Q: What does HSE06 give for ζ-Nb2O5 (temperature: 300)?
A: The lattice thermal conductivity along c at 300 K by the Boltzmann equation in HSE06 is 7.31 W/(m K).
Experimentally, Nb2O5 (amorphous) has a thermal conductivity of 1 W/(m K) (film, 298 K, before heating, picosecond thermoreflectance).

Q: What does r2SCAN give for Zr2InN MAX phase?
A: The volume is 17.5 Å³ per atom.

Q: What does r2SCAN+DMFT at 600 K with no U on the anions, paramagnetic, at long wavelengths give for triclinic NiNb2O4(SeO3)2 in No. 2?
A: The long-wave refractive index by DMFT is 2.16.

Q: What does Boltzmann equation in r2SCAN give for CaLaMgTaO6 in P21 (temperature: 300)?
A: The mean lattice thermal conductivity in r2SCAN at 300 K is 3.57 W/(m K), the lattice thermal conductivity in its worst direction at 300 K by the Boltzmann equation in r2SCAN is 3.44 W/(m K), the ratio of the best direction's lattice thermal conductivity to the worst's at 300 K by the Boltzmann equation in r2SCAN is 1.12, the mean width of the phonons, as a share of their frequency, at 300 K by the Boltzmann equation in r2SCAN is 2.46 % and the share of the lattice thermal conductivity that is tunnelling between modes at 300 K by the Boltzmann equation in r2SCAN is 12.68 %.

Task: estimate the r2SCAN result for rhombohedral Ca3(BO3)2 in No. 167.
Answer: lattice thermal conductivity in its best direction at 300 K by the Boltzmann equation in r2SCAN 2.12 W/(m K)

Task: estimate the r2SCAN+rVV10 result for orthorhombic CuPS(010) surface in No. 62.
Answer: work function 5.30 eV

Task: estimate the r2SCAN result for the (001) surface of CuGa2AsSe2 in I-4m2.
Answer: ionization potential 4.87 eV

Task: estimate the r2SCAN result for rhombohedral PdZrF6 in No. 148.
Answer: largest atomic moment 1.47 μB, magnetisation 0.00 T and lead of parallel spins over the best other order -6 meV per magnetic atom